Computed values

PBEsol run on BaIrGe (P2_13) (remark: without LO-TO splitting) finished: highest Γ-point phonon frequency = 243 cm^-1
PET-OMAD-S (machine-learned potential) run on VRh8 (I4/mmm) (remark: without LO-TO splitting) finished: highest Γ-point phonon frequency = 255 cm^-1
EAM (force field) run on Zr2PdAl3 (P63/mmc) (remark: doubtful: it relaxed to a cell whose proportions differ from the given one's by over 8%; without LO-TO splitting) finished: highest Γ-point phonon frequency = 382 cm^-1
PBEsol run on NiCu8Ga6 (R-3) (remark: without LO-TO splitting) finished: highest Γ-point phonon frequency = 253 cm^-1